Computed values

At the r²SCAN+D3(BJ) level, C6N6O3 (P63/m) shows a cell length c of 5.388 Å, a crystallographic density Dx of 1.753 g/cm³, an average nearest-neighbour interatomic distance of 1.200 Å, a minimum first-shell coordination distance d_min of O of 1.226 Å and a maximum first-shell O–neighbour separation r_max of 1.226 Å.

At the DFT-r2SCAN level, ordered In0.5Ga0.5P0.5As0.5 (P3m1) (under biaxial strain of -0.8% in the (10-10) plane) shows a cell length c of 20.07 Å, a crystallographic density Dx of 5.023 g/cm³, an average nearest-neighbour interatomic distance of 2.459 Å, a minimum first-shell coordination distance d_min of P of 2.358 Å, a maximum first-shell P–neighbour separation r_max of 2.552 Å and a lattice strain perpendicular to the (10-10) planes of 0.524 %.